First-principles data

PBE+D3(BJ) gives HfVSe4 in P2/m a net spin moment of 0.2 Bohr magnetons per atom.
LDA+U gives a 2D sheet of tolbachite (copper(II) chloride) (N = 2 layers) a net spin moment of 0.3 Bohr magnetons per atom.
DFT (PBEsol) gives WVO4 in Pmn21 a net spin moment of 0.2 Bohr magnetons per atom.
DFT-LDA predicts that PtNi3 in C2/c has a net spin moment of 0.6 Bohr magnetons per atom. In experiments on Ni0.75Pt0.25 (alloy), the saturation moment per atom is 0.44 μB.